Simulation summary

r2SCAN+U predicts that mercury manganese fluoride (Hg2MnF8) (C2/m) has a conduction-band effective mass of 2.40 m_e.
r2SCAN+rVV10 predicts that K3TmBi2S6 (C2/m) has a nearest-neighbour Tm–S distance of 2.73 angstrom, a nearest-neighbour Bi–S distance of 2.83 angstrom and a nearest-neighbour K–S distance of 3.14 angstrom.
r2SCAN predicts that intermetallic ScNiPtZn (I-4m2) has a theoretical bandgap energy of 0.00 eV.
r2SCAN+rVV10 shifted to the HSE06 gap predicts that HfRbH2Cl8 (P-1) has a zero-frequency electronic refractive index of 1.81, an ion-clamped dielectric constant of 3.27, a refractive index at a wavelength of 589 nm of 2.06, an optical anisotropy Δn in the long-wavelength limit of 0.348, a birefringence (λ = 589 nm) of 0.851 and a threshold energy for direct absorption of 1 per micrometer of 1.96 eV.
r2SCAN gives Ag6YO8Cl (Fm-3m) a plasma frequency of 2.22 eV, an rms Fermi velocity ⟨v_F²⟩^(1/2) of 2.18 ×10⁵ m/s and an electrical resistivity times electron MFP of 22.9 ×10⁻¹⁶ Ω m².
r2SCAN gives silver zinc tin chloride (Ag2ZnSnCl6) (R3) a conduction-band effective mass of 0.92 m_e.
r2SCAN predicts that Na3LiAg4F8 (C2/m) has a conduction-band effective mass of 0.64 m_e.
r2SCAN predicts that GaRhNiLaP (P4/nmm) has a La 5d PDOS at EF (states/eV/La atom) of 0.62, a La 4f PDOS at EF (states/eV/La atom) of 0.072, a Ni 3d PDOS at EF (states/eV/Ni atom) of 0.49, a Rh 4d PDOS at EF (states/eV/Rh atom) of 0.76, a Ga 4s PDOS at EF (states/eV/Ga atom) of 0.024 and a Ga 4p PDOS at EF (states/eV/Ga atom) of 0.36.
r2SCAN predicts that ZrTiCS (P-6m2) has a magnitude of the Ti quadrupole coupling constant of 1.71 MHz, a highest zero-field quadrupole resonance frequency of the Ti nuclei of 0.367 MHz, a Vzz at the C nucleus of 0.46 ×10²¹ V/m² and a C quadrupolar asymmetry parameter ηQ of 0.00.
r2SCAN predicts that intermetallic Ta3Ga2 (P4/mbm) has an average interband contribution to Im(ε) in the 800–2500 nm range of 32.
r2SCAN gives scandium sulfide (Sc2S) (P6_3/mmc) a magnitude of the S quadrupole coupling constant of 3.73 MHz and a highest zero-field quadrupole resonance frequency of the S nuclei of 1.87 MHz.
r2SCAN predicts that HfZr3Pd12 (P4/mmm) has a Hf 5d PDOS at EF (states/eV/Hf atom) of 0.29, a Zr 4d PDOS at EF (states/eV/Zr atom) of 0.66 and a Pd 4d PDOS at EF (states/eV/Pd atom) of 0.050.